DFT results

amorphous ternary oxide containing gallium and zinc in a mole ratio of 1 to 5, Ga atom (bonded to 4 O at 1.80 to 1.89 Å) (the lower in coupling of 2 such), sample 3, generated by quenching, no defect introduced by r2SCAN (remark: such values missed their lab check; a learned potential made the glass) => NQCC C_Q for Ga-71 -14.6 MHz, asymmetry parameter η of the electric field gradient tensor 0.60
(101) face of α-cristobalite (SiO2) bearing 4.9 NH2 per square nanometre, reaction N-H* + ZrCp(NMe2)3 → N-Zr(C5H5)(NMe2)2* + HNMe2 (first ligand exchange), slab area 1.63 nm² per cell by rev-vdW-DF2//r²SCAN+rVV10 (remark: r2SCAN+rVV10 missed its lab check on barriers; the surface is metastable, as it has a lower form) => Ea (from the adsorbed state) 0.47 eV, ETS relative to the separated reactants -0.34 eV, transition-state energy relative to the adsorbed products 0.46 eV, overall energy barrier including desorption (largest rise from any state to a subsequent one) 0.47 eV